Computed values

According to DFT-HSE06, TiF4 in P-1 has a computed minimum direct band gap of 7.37 eV and a computed band gap with SOC of 7.35 eV.
At the DFT-r2SCAN level, KAsIF₃ in P1̄ shows a computed minimum direct band gap of 3.99 eV and a computed band gap with SOC of 3.68 eV.
At the DFT-HSE06 level, RuCs₄O₄ in C2/m shows a computed minimum direct band gap of 2.10 eV.
At the DFT-HSE06 level, MnTl₂I₂Br₂ in C2/m shows a computed minimum direct band gap of 3.38 eV and a computed band gap with SOC of 3.10 eV.